{"compound": "Ni2Fe2Co2Pd", "space_group": "Pm, monoclinic", "system": "42% unlike-species pairs, Pm ordering", "method": "HSEsol", "remark": "doubtful: it includes the strain energy of another functional's geometry", "relative energy taking the Pm atomic ordering with 46% unlike-species pairs as zero [meV/atom]": -9.898}